Task: estimate the r2SCAN + SOC result for NaLi2Sb (space group Fm-3m).
Answer: spin-orbit splitting energy Δ0 of the valence band 0.62 eV, VB spin splitting 0.00 meV, spin-splitting parameter α of the valence band 0.00 eV Å, magnitude of the conduction-band spin splitting 0.00 meV and CB spin-splitting coefficient α 0.00 eV Å

Q: What does r2SCAN+U give for NiMn2SnO6 (space group P1)?
A: The closest Mn–O contact distance is 1.89 Å, the closest Sn–O contact distance is 2.02 Å and the closest Ni–O contact distance is 2.03 Å.